{"compound": "lithium magnesium silicide (Li2Mg6Si3)", "space_group": "Immm", "method": "r2SCAN", "net magnetic moment μ [μB per atom]": 0.00}
{"compound": "BrFOSn2", "space_group": "C2/m", "method": "rev-vdW-DF2", "net magnetic moment μ [μB per atom]": 0.00}
{"compound": "strontium bismuth telluride (SrBi6Te)", "space_group": "P4/mmm", "method": "r2SCAN", "net magnetic moment μ [μB per atom]": 0.00}
{"compound": "lutetium silver sulfide (LuAgS2)", "space_group": "I4_1/amd", "method": "HSE06", "net magnetic moment μ [μB per atom]": 0.00}